formula & space group & case & method & remark & result \\
\hline
tetragonal Ag₂HgSiS₄ & I4̄2m, #121 & - & DFT (r2SCAN) & - & elastic tensor component C33 79.61 GPa; elastic tensor component C44 18.87 GPa; Poisson's ratio from the Hill-averaged bulk and shear moduli 0.380; longitudinal sound speed in the polycrystalline material 4.005 km/s; transverse acoustic velocity vT in polycrystalline form 1.761 km/s; elastic Debye temperature θD 210.0 K \\
orthorhombic Ag₁₁CuSn₃Sb & Pmm2, #25 & neutral Ag vacancy defect (site 2 of 6), 32-atom cell, from the pure elements & vdW-DF2 & doubtful: it includes the strain energy of another functional's geometry & formation energy -0.89 eV \\